First-principles data

At the r2SCAN+rVV10 level, the short-circuited TaC(111)/Pca2_1-ZrO₂(001)/TaC(111) heterostructure with each electrode terminated by its C plane (8 cation planes thick, rock-salt TaC strained to fit the film, abrupt single-domain model, polarization counted from cubic fluorite, at the interface that the polarization points away from) (remark: not checked against measurements; an electrode reconstructed) shows an interfacial Zr–C contact density (Zr in the film, C in the electrode) of 7.5 per nm², a d_min(Zr_film–C_electrode) of 2.18 Å, a mean interfacial bond length between film Zr and electrode C of 2.42 Å, an interfacial Zr–Ta contact density (Zr in the film, Ta in the electrode) of 15.0 per nm², a d_min(Zr_film–Ta_electrode) of 3.39 Å and a mean interfacial bond length between film Zr and electrode Ta of 3.84 Å.